Calculated properties

r2SCAN meta-GGA run on Al3As2Sb (space group I-4m2), +0.75% uniaxial strain along [001] finished: unit-cell edge length a = 4.126 Å, cell parameter along the c axis = 17.64 Å, mass density = 3.899 g/cm3, average distance from each atom to its closest neighbor = 2.511 Å, shortest bond length from Sb to its first coordination sphere = 2.626 Å, d_max from Sb to its first coordination shell = 2.626 Å
r2SCAN+SOC run on intermetallic ThCu2Sn2 (space group P4/nmm, tetragonal), (001) biaxial strain, ε = -1% finished: average DOS within approximately ±0.2 eV of the Fermi level = 0.228 states/eV per atom
HSE06 hybrid DFT run on PbCaFeNbO6 (space group F-43m, cubic) (remark: not the ground state) finished: magnetic moment per atom = 0.5 Bohr magnetons per atom
GGA-PBE run on intermetallic PdNi (space group R-3m, rhombohedral), -1.5% [11-20] uniaxial strain finished: unit-cell edge length a = 2.700 Å, cell parameter along the c axis = 12.75 Å, mass density = 10.34 g/cm3, average distance from each atom to its closest neighbor = 2.630 Å, shortest bond length from Pd to its first coordination sphere = 2.630 Å, d_max from Pd to its first coordination shell = 2.700 Å
r2SCAN meta-GGA run on Al2S3 (space group R-3), on the lattice of Cr2S3 finished: computed electronic band gap = 2.7 eV [observed: unstrained Al2S3 (α, P61): band gap = 4.1 eV (300 K)]
GFN1-xTB (tight binding) run on 8H-SiC (space group P63mc), -1% uniaxial strain along [1-100] finished: ΔE vs. the undeformed cell = 1.247 meV per atom, σ (uniaxial, tension positive) = -3.541 GPa
GGA-PBE run on Na4MgTe2Cl2 (space group I4/mmm), -2.25% uniaxial strain along [110], other dimensions held finished: ΔE vs. the undeformed cell = 2.418 meV per atom, σ (uniaxial, tension positive) = -1.338 GPa
SCAN run on Li2I3 (space group R-3c) finished: average DOS within approximately ±0.2 eV of the Fermi level = 0.941 states/eV per atom
GGA-PBEsol run on palladium nickel germanide PdNiGe2 (space group P2_1/m, monoclinic), (001) biaxial strain, ε = +1% finished: average DOS within approximately ±0.2 eV of the Fermi level = 0.310 states/eV per atom, ΔE vs. the undeformed cell = 1.613 meV per atom, mean in-plane stress σ_∥ (positive = tensile) = 1.868 GPa
PW91 run on barium gallium zirconium oxide BaGa2ZrO6 (space group P4/mmm, tetragonal) finished: orientationally averaged effective hole mass (harmonic average) = 1.106 m_e
GGA-PBEsol run on intermetallic CrFe2Ni (space group P4mm, tetragonal) finished: average DOS within approximately ±0.2 eV of the Fermi level = 0.889 states/eV per atom, Fermi velocity averaged over the Fermi surface = 3.137 10⁵ m/s, spin polarization near E_F = -6.87 %, largest on-site spin moment = 2.345 μB
r2SCAN meta-GGA run on ZnInGaTe4 (space group C2) (remark: doubtful) finished: average electron effective mass = 0.14 m_e